Computed values

Q: What does r2SCAN give for the point defect Baᵢ[0] in CdBa₂Se₂F₂ [P4̄m2, tetragonal] (28 atoms per supercell)?
A: The greatest distance moved by any host atom is 3.090 Å.

Q: What does MACE-MPA-0 (machine-learned potential) give for Cu₃ScY₂ [P4/mmm, tetragonal]?
A: The lowest q = 0 optical phonon frequency ν_opt (minus sign if imaginary) is 72.97 1/cm.

Task: estimate the PBEsol result for a film with its surfaces parallel to the (010) planes of Co₅Fe (roughly 10 Å in thickness, outermost Co sites occupied by Ni).
Answer: electronic density of states near the Fermi level (within about 0.2 eV) 1.006 states/eV per atom, electron spin polarization in an energy window around E_F -62.25 % and highest spin magnetic moment among all atomic sites 2.644 Bohr magnetons

Task: estimate the LDA result for NbPtS4 [P2/m].
Answer: electronic density of states near the Fermi level (within about 0.4 eV) 0.521 states/eV per atom

Q: What does SG4 give for Mg₂Au₄SiGeS₆Se₂ [Cm, monoclinic] (remark: doubtful: it relaxed to a cell whose proportions differ from the given one's by over 8%)?
A: The energy relative to the composition-weighted average of Au₂MgSiS₃Se and Au₂MgGeS₃Se in their Cm forms is 0.582 meV/atom.

Task: estimate the r2SCAN result for ZnMg₃Ca [P2₁/m, monoclinic].
Answer: electronic density of states near the Fermi level (within about 0.2 eV) 0.478 states/eV per atom

Q: What does r2SCAN give for Pt₉Hf₂Sc [P4/mmm, tetragonal] (remark: doubtful)?
A: The electronic density of states near the Fermi level (within about 0.4 eV) is 0.356 states/eV per atom.

Q: What does r2SCAN give for Ni₆Ir₂Mn(001) surface [P1̄, triclinic] (film 10.8 angstroms in thickness) (remark: not the ground state)?
A: The total magnetic moment per atom is 1.01 Bohr magnetons per atom.

Q: What does r2SCAN+rVV10 give for the point defect Ge_Se[0] (3-fold site) in Pd₄GeSe₈ [I4̄m2, tetragonal] (26 atoms per supercell)?
A: The electronic density of states near the Fermi level (within about 0.4 eV) is 0.459 states/eV per atom.

Q: What does HSE06 give for the point defect Zr_Ta in PdTa [P4/nmm, tetragonal] (1 of 16 replaced)?
A: The substitution energy is -0.59 eV.

Q: What does HISS+SOC give for the point defect Al_In (site 2 of 4) in Ga₃In₄P₃Sb₄ [P1, triclinic] (1 of 8 replaced)?
A: The theoretical largest gap near E_F is 0.931 eV and the theoretical E_LUMO − E_HOMO is 0.931 eV.

Task: estimate the SOGGA result for V₃Ti₅C₂N₂(010) surface [Cm, monoclinic] (film 3.4 angstroms in thickness).
Answer: E_vac − E_F 3.56 eV

Q: What does PBEsol give for zircon-type bismuth vanadium tetraoxide?
A: The Hill shear modulus is 37.15 GPa, the Young's modulus (Voigt–Reuss–Hill average) is 101.2 GPa, the elastic stiffness constant C11 is 202.0 GPa, the elastic stiffness constant C12 is 44.92 GPa, the elastic stiffness constant C13 is 89.20 GPa and the elastic stiffness constant C33 is 284.5 GPa.

Q: What does HSE12 give for the (001) surface of BaTeSe2 [C2/c] (14.4 Å film)?
A: The theoretical min. direct gap is 1.505 eV.

Q: What does PET-OMat-S (machine-learned potential) give for the point defect La_Pt[0] (site 2 of 3) in AlZn₃Pt₄La₂ [P4̄m2, tetragonal] (30-atom supercell, referenced to the pure elements)?
A: The E_f is 1.93 eV.

Q: What does HISS give for PtGeTe [Pca2₁, orthorhombic]?
A: The theoretical min. direct gap is 0.969 eV.

Task: estimate the PBEsol result for TlOsO₃(112̄0) surface [R3̄, rhombohedral] (film 10.7 angstroms in thickness).
Answer: ionization energy 4.20 eV

Task: estimate the HSE06 result for the point defect Ag_Pd (12-fold site) in Pd₅La₃Si [C2/m, monoclinic] (1 of 20 replaced).
Answer: electronic density of states near the Fermi level (within about 0.4 eV) 0.394 states/eV per atom

Task: estimate the r2SCAN result for Co₂Mn₃Te₆ [R3̄, rhombohedral] (remark: doubtful).
Answer: ΔH_f -0.32 eV per atom

Task: estimate the PET-OMat-S (machine-learned potential) result for Ni₃PdFe₂Mn₂(110) surface [P4/mmm, tetragonal] (film 7.5 angstroms in thickness).
Answer: surface energy γ 1.94 J/m2

Task: estimate the HSE06 result for a film with its surfaces parallel to the (100) planes of AlBiO₃ (thickness t ≈ 8 Å (ordered-cell indices)).
Answer: ionization energy 6.18 eV

Q: What does r2SCAN give for Co substituting for Pd (site 1 of 2) in D024 TiPd3 [P63/mmc] (1 in 36)?
A: The a-axis lattice constant is 5.498 Å, the lattice parameter c is 8.958 Å, the doped-site bond distance d_avg, averaged over the 12 nearest neighbours is 2.689 Å and the change in cell volume per atom is -0.626 %.

Task: estimate the r2SCAN+D3(BJ) result for the point defect V_La[0] in double perovskite RuLa₂LiO₆ (40-atom supercell, referenced to the pure elements) (remark: not the ground state; doubtful: it includes the strain energy of another functional's geometry).
Answer: E_f 12.00 eV

Task: estimate the SevenNet-l3i5 (machine-learned potential) result for LuScO₃ (lutetium scandium oxide) [Pnma, orthorhombic].
Answer: ΔH_f -3.56 eV per atom